Hf₂Sb₃Te (Cm) / r²SCAN+rVV10, for the best-conducting or the mean polarisation / energy of the lowest plasmon for the best-conducting or the mean polarisation 17.64 eV
NiSb2 (Pnnm) / r²SCAN, for the best-conducting or the mean polarisation / energy of the lowest plasmon for the best-conducting or the mean polarisation 17.15 eV
NbC (P63/mmc) / r²SCAN, for the best-conducting or the mean polarisation (remark: above a zero of ε1 at 1.10 eV that is too damped to count) / energy of the lowest plasmon for the best-conducting or the mean polarisation 22.23 eV
Au₇Rb₃ (Cmmm), wavelength: 633, thickness: 10 / PBEsol, for the best-conducting or the mean polarisation / energy of the lowest plasmon for the best-conducting or the mean polarisation 1.51 eV
LiNiGe2 (Pbam), wavelength: 800, thickness: 10 / r²SCAN, for the best-conducting or the mean polarisation / energy of the lowest plasmon for the best-conducting or the mean polarisation 17.66 eV
ZnSrSb₂ (P4/nmm) / r²SCAN, for the best-conducting or the mean polarisation (remark: above a zero of ε1 at 1.73 eV that is too damped to count) / energy of the lowest plasmon for the best-conducting or the mean polarisation 13.32 eV
Sn₄In₄Ba (I4/mmm) / r²SCAN+rVV10, for the best-conducting or the mean polarisation (remark: above a zero of ε1 at 0.55 eV that is too damped to count) / energy of the lowest plasmon for the best-conducting or the mean polarisation 11.55 eV
Ba2Nb5O9 (P4/mmm) / r²SCAN, for the best-conducting or the mean polarisation (remark: above a zero of ε1 at 0.90 eV that is too damped to count) / energy of the lowest plasmon for the best-conducting or the mean polarisation 13.37 eV
Cu₃NaS₈ (R3̄) / r²SCAN, for the best-conducting or the mean polarisation / energy of the lowest plasmon for the best-conducting or the mean polarisation 1.92 eV
Mg3HfPd4 (Im-3m), wavelength: 633, thickness: 10 / PBEsol, for the best-conducting or the mean polarisation / energy of the lowest plasmon for the best-conducting or the mean polarisation 13.27 eV
Pt₂RbB (P4/mmm), wavelength: 633, thickness: 10 / PBEsol, for the best-conducting or the mean polarisation / energy of the lowest plasmon for the best-conducting or the mean polarisation 5.78 eV
InAu₂Li (Fm3̄m) / r²SCAN, for the best-conducting or the mean polarisation / energy of the lowest plasmon for the best-conducting or the mean polarisation 7.99 eV
ζ-Nb₄C₃ / r²SCAN, for the best-conducting or the mean polarisation (remark: above a zero of ε1 at 1.16 eV that is too damped to count) / energy of the lowest plasmon for the best-conducting or the mean polarisation 22.85 eV
NaCa3Ag2O6 (Cm) / r²SCAN+rVV10, for the best-conducting or the mean polarisation / energy of the lowest plasmon for the best-conducting or the mean polarisation 2.60 eV
CdAuCa (Pnma) / r²SCAN, for the best-conducting or the mean polarisation (remark: above a zero of ε1 at 4.42 eV that is too damped to count) / energy of the lowest plasmon for the best-conducting or the mean polarisation 8.11 eV
IrRh₄Sc (C2/m) / r²SCAN, for the best-conducting or the mean polarisation / energy of the lowest plasmon for the best-conducting or the mean polarisation 10.02 eV
Ir₂CaSi₂ (I4/mmm), wavelength: 800, thickness: 10 / PBEsol, for the best-conducting or the mean polarisation (remark: above a zero of ε1 at 2.11 eV that is too damped to count) / energy of the lowest plasmon for the best-conducting or the mean polarisation 17.65 eV
NiMg₂BaH₈ (P3̄m1), wavelength: 633, thickness: 10 / PBEsol, for the best-conducting or the mean polarisation / energy of the lowest plasmon for the best-conducting or the mean polarisation 1.82 eV
gersdorffite (nickel arsenide sulfide) (P2₁3) / r²SCAN, for the best-conducting or the mean polarisation / energy of the lowest plasmon for the best-conducting or the mean polarisation 6.71 eV
InPt₂Mg (Fm3̄m), wavelength: 633, thickness: 10 / PBEsol, for the best-conducting or the mean polarisation (remark: above a zero of ε1 at 4.06 eV that is too damped to count) / energy of the lowest plasmon for the best-conducting or the mean polarisation 14.29 eV
Ga₂Zn₂Sr (I4/mmm) / r²SCAN, for the best-conducting or the mean polarisation (remark: above a zero of ε1 at 1.91 eV that is too damped to count) / energy of the lowest plasmon for the best-conducting or the mean polarisation 12.34 eV
Al₅CuZr₃ (P3̄m1) / r²SCAN, for the best-conducting or the mean polarisation (remark: above a zero of ε1 at 0.66 eV that is too damped to count) / energy of the lowest plasmon for the best-conducting or the mean polarisation 16.74 eV
Li2CaMg2Cd5 (P4/mmm) / r²SCAN, for the best-conducting or the mean polarisation / energy of the lowest plasmon for the best-conducting or the mean polarisation 8.81 eV
1T-tantalum(IV) selenide (P3̄m1) / r²SCAN, for the best-conducting or the mean polarisation / energy of the lowest plasmon for the best-conducting or the mean polarisation 20.63 eV
BaMg2Pb2 (P4/nmm) / r²SCAN, for the best-conducting or the mean polarisation / energy of the lowest plasmon for the best-conducting or the mean polarisation 10.76 eV
OsLuSi (Pnma) / r²SCAN, for the best-conducting or the mean polarisation / energy of the lowest plasmon for the best-conducting or the mean polarisation 19.43 eV
ScY₄Si₃ (P3̄1m), wavelength: 633, thickness: 10 / r²SCAN, for the best-conducting or the mean polarisation / energy of the lowest plasmon for the best-conducting or the mean polarisation 14.48 eV
CaGa4 (I4/mmm) / r²SCAN, for the best-conducting or the mean polarisation / energy of the lowest plasmon for the best-conducting or the mean polarisation 13.44 eV
In₃₇ZnCdRh₅ (P4), wavelength: 633, thickness: 10 / r²SCAN, for the best-conducting or the mean polarisation / energy of the lowest plasmon for the best-conducting or the mean polarisation 12.58 eV
NiVSb (P6₃/mmc) / r²SCAN, for the best-conducting or the mean polarisation (remark: above a zero of ε1 at 1.20 eV that is too damped to count) / energy of the lowest plasmon for the best-conducting or the mean polarisation 19.15 eV
Hf₈Sr₃Li₂N₁₂ (R3̄m), wavelength: 633, thickness: 10 / r²SCAN, for the best-conducting or the mean polarisation / energy of the lowest plasmon for the best-conducting or the mean polarisation 1.93 eV
Sr3Tl13 (Im-3m), wavelength: 532, thickness: 10 / PBEsol, for the best-conducting or the mean polarisation / energy of the lowest plasmon for the best-conducting or the mean polarisation 9.93 eV